## NaZnBr3 (space group R-3)
DFT (r2SCAN) results
shear modulus: 10 GPa
Young's modulus: 26 GPa

## AsLiP2S6 (space group R3, #146)
DFT (r2SCAN) results
shear modulus: 9 GPa
Young's modulus: 23 GPa

## Al2NiRu (space group Fm-3m, #225)
DFT (r2SCAN) results
shear modulus: 101 GPa
Young's modulus: 259 GPa

## P3SiZr4 (space group P-6m2, #187)
DFT (PBEsol) results
shear modulus: 67 GPa
Young's modulus: 174 GPa

## MnRh2Sc (space group P4/mmm, #123)
DFT (r2SCAN) results
shear modulus: 70 GPa
Young's modulus: 183 GPa

## Au3Sb4Tm3 (space group I-43d, #220)
DFT (r2SCAN) results
shear modulus: 43 GPa
Young's modulus: 112 GPa

## corundum-type Ti2O3 (space group R-3c)
DFT (r2SCAN) results
shear modulus: 97 GPa
Young's modulus: 255 GPa
experiment: shear modulus 93.92 GPa (α-Al2O3 type, 300 K, Hill average of single-crystal constants, ultrasonic pulse)

## Gd3YO6 (space group Ia-3)
DFT (r2SCAN) results
shear modulus: 60 GPa
Young's modulus: 158 GPa

## B2CoMn (space group Pmc21, #26)
DFT (r2SCAN) results
shear modulus: 155 GPa
Young's modulus: 387 GPa

## Cs2Mo3Te6W3 (space group P-6, #174)
r2SCAN+rVV10 results
shear modulus: 19 GPa
Young's modulus: 47 GPa

## LiZnGa (space group P63/mmc)
DFT (r2SCAN) results
shear modulus: 31 GPa
Young's modulus: 77 GPa

## TlCuHfSe3 (space group Cmcm)
DFT (r2SCAN) results
shear modulus: 24 GPa
Young's modulus: 60 GPa

## CO2Th2 (space group P-3m1, #164)
DFT (r2SCAN) results
shear modulus: 84 GPa
Young's modulus: 216 GPa

## B4NSc2Ti (space group R-3m, #166)
DFT (PBEsol) results
shear modulus: 213 GPa
Young's modulus: 484 GPa

## CeCu2O4Sr (space group P2/m, #10)
r2SCAN+U results
shear modulus: 27 GPa
Young's modulus: 75 GPa

## SrMg2Si2O7 (space group Cmcm)
DFT (r2SCAN) results
shear modulus: 34 GPa
Young's modulus: 92 GPa

## Al4FeN5 (space group I-4, #82)
DFT (r2SCAN) results
shear modulus: 113 GPa
Young's modulus: 285 GPa

## NSiTi2 (space group R-3m, #166)
DFT (r2SCAN) results
shear modulus: 45 GPa
Young's modulus: 125 GPa

## In2Se3Sn (space group P-3m1, #164)
r2SCAN+rVV10 results
shear modulus: 19 GPa
Young's modulus: 50 GPa

## GeNb9O9Cl20F (space group P1)
r2SCAN+D4 results
shear modulus: 16 GPa
Young's modulus: 38 GPa

## ZnPdO2 (space group P42/mmc)
DFT (r2SCAN) results
shear modulus: 34 GPa
Young's modulus: 96 GPa

## TcBe (space group Pmma)
DFT (PBEsol) results
shear modulus: 83 GPa
Young's modulus: 219 GPa

## LN-type O3TiZn
DFT (r2SCAN) results
shear modulus: 79 GPa
Young's modulus: 208 GPa

## Ba2KNb4O12 (space group I4/mmm, #139)
DFT (r2SCAN) results
shear modulus: 120 GPa
Young's modulus: 300 GPa